{"compound": "(010) orthorhombic ordered TaAs₀.₅P₀.₅ surface", "space_group": "Imm2, no. 44", "system": "film thickness 10.2 Å", "method": "RPBE", "density of states within about 0.2 eV of the Fermi energy [states/eV per atom]": 0.512}
{"compound": "tetragonal Zr₂Au intermetallic", "space_group": "I4/mmm, no. 139", "system": "(100)-oriented surface, film thickness 5.0 Å", "method": "r2SCAN meta-GGA", "surface energy [J/m²]": 1.88}
{"compound": "triclinic ordered TiSi₀.₅Ge₀.₅N₂O", "space_group": "P1, no. 1", "method": "GW (G₀W₀@PBE)", "computed Eg [eV]": 4.32}
{"compound": "cubic Si₄Ge₃C", "space_group": "P4̄3m, no. 215", "system": "Bi_Si defect, 1 of 16 replaced", "method": "DFT (PBE)", "unit-cell parameter a [angstrom]": 5.354, "mean distance between the dopant and the closest atom [angstrom]": 2.586, "lattice volume change on a per-atom basis [%]": 3.230}